HgZn4S4Se (Imm2), (100) surface, 7.8 Å film / DFT (r2SCAN) / ionization energy: 5.9 eV